DFT results

Within r2SCAN+rVV10, the reaction RuO2(OH)(μ-O)* + H2 → RuHO2(μ-O)* + H2O on methylated amorphous SiO2 (a model of SiOCH), with 2.8 Si-CH3 and 1.4 OH per nm², carrying the product of C-H* + RuO4 → C-(RuO4·H)* (1.45 nm² cell) (remark: one patch of a glass that a learned potential made; the slab may have a lower form) is found to have a d_TS(H–O) of the bond formed in the reaction of 1.25 Å, a d_TS(Ru–H) of the bond formed in the reaction of 1.83 Å, a H-H separation in the transition state, bond broken in the reaction of 1.07 Å and a lower bound on the imaginary frequency along the reaction coordinate at the transition state of 1455 1/cm.